Calculated properties

ωB97M-V/SMD//B3LYP-D4 predicts that the aqueous cleavage of the Si-O bond of Si(SiH3)3-OH (a cluster model of silicon) by HF with H3O⁺ (3 further explicit waters, etchant at 1 mol/L, its parts already together, direct path with no adduct) (remark: this method missed its lab check) has a gas-phase electronic energy component of the Gibbs free energy of activation at 25 °C of -50.5 kJ/mol, a continuum solvation component of the Gibbs free energy barrier at 25 °C of 37.6 kJ/mol, a zero-point energy contribution to the Gibbs free energy of activation at 25 °C of 4.7 kJ/mol, a thermal enthalpy contribution to the Gibbs free energy of activation at 25 °C of 1.2 kJ/mol and a −TΔS contribution to ΔG‡ at 25 °C of 52.5 kJ/mol.

HISS gives the oxygen vacancy (V_O) after addition of H and F, in the interfacial region of amorphous SiO<sub>2</sub> on amorphous InGaZnO<sub>4</sub> (model 2) (at a depth of 0.5 Å in amorphous InGaZnO<sub>4</sub> from interface 2) (remark: one site in one model; the defect moves or rebonds away from this site; a lower structure may be missing; not checked against measurements) a binding energy (positive if bound) relative to a free H atom and a free F atom (charge +2 before and after) of 7.60 eV, a binding energy (positive if bound) relative to a free H atom and a free F atom (Fermi level at the VBM of amorphous InGaZnO4) of 7.60 eV, a binding energy (positive if bound) relative to a free H atom and a free F atom (Fermi level at mid-gap of amorphous InGaZnO4) of 7.60 eV and a binding energy (positive if bound) relative to a free H atom and a free F atom (Fermi level at the CBM of amorphous InGaZnO4) of 7.60 eV.